crystal & symmetry & system & functional & remark & result \\
\hline
Sn2PtS2Se4 & Cm & sheet, 2 layers & HSE06@PBE & doubtful & electron affinity 4.81 eV \\
Ga$_5$AsSb$_4$(100) surface & I$\bar{4}$m2 & 6.5 Å film & DFT (PBE) & - & mean distance to the nearest neighbour 2.629 Å; distance between the film's outermost nuclei 4.931 Å; shortest distance between two atoms 2.486 Å \\
ZrGeO$_4$(100) surface & C2/m & 11.2 Å film & PET-OMat-S+D3(BJ) (machine-learned potential) & - & surface energy 0.73 J/m2 \\
YPtBi & F$\bar{4}$3m & Ag$_{\mathrm{Pt}}$ center, 1 in 8 & LAK & doubtful & substitution energy 2.47 eV \\